m-hafnium(IV) oxide, silver in an interstitial position (Agᵢ), net spin 1 μB at charge +2 and 0 μB at charge +1 | HISS + one-dimensional multiphonon theory with HSE06 coupling (remark: one vibration describes it poorly; the host also self-traps holes; such values missed their lab check badly, and real capture can be far faster) | direct non-radiative multiphonon capture cross-section for holes at 300 K, defect initially in charge state +1 4.5e-18 cm²
β-trisilicon tetranitride, substitutional arsenic on the nitrogen site (As_N), on the N site with 3 Si neighbours at a mean 1.73 Å, net spin 1 μB at charge +1 and 0 μB at charge 0, in a metastable form at charge 0 | HISS + one-dimensional multiphonon theory with HSE06 coupling (remark: one charge is never the lowest (negative U); other routes probably dominate; such values missed their lab check badly, and real capture can be far faster) | direct non-radiative multiphonon capture cross-section for holes at 300 K, defect initially in charge state 0 1.3e-22 cm²